## Ca3Ag2Ge3 [Cmcm]
r2SCAN results
unscreened Drude plasma energy: 3.15 eV
minimum Drude plasma frequency over polarization directions: 2.34 eV
lowest bulk plasmon energy: 12.95 eV
solar-weighted absorptance of an optically thick sample: 53 %
luminous transmittance of a 10 nm thick film: 26 %
spectral width of the indefinite-permittivity range: 0.00 eV

## Nb2Ni12P7 [P-6]
r2SCAN results
unscreened Drude plasma energy: 2.09 eV
minimum Drude plasma frequency over polarization directions: 2.04 eV
lowest bulk plasmon energy: 21.76 eV
solar-weighted absorptance of an optically thick sample: 45 %
luminous transmittance of a 10 nm thick film: 27 %
spectral width of the indefinite-permittivity range: 0.00 eV

## Ni₈P₂S [C2/m]
r2SCAN results
unscreened Drude plasma energy: 3.62 eV
minimum Drude plasma frequency over polarization directions: 3.02 eV
lowest bulk plasmon energy: 21.28 eV
plasmonic figure of merit −ε′/ε″ at 633 nm: 0.20
solar-weighted absorptance of an optically thick sample: 41 %
luminous transmittance of a 10 nm thick film: 27 %

## In₂ZnAg [Amm2]
r2SCAN results
unscreened Drude plasma energy: 8.21 eV
minimum Drude plasma frequency over polarization directions: 7.47 eV
lowest bulk plasmon energy: 10.39 eV
plasmonic figure of merit −ε′/ε″ at 633 nm: 1.6
solar-weighted absorptance of an optically thick sample: 16 %
luminous transmittance of a 10 nm thick film: 15 %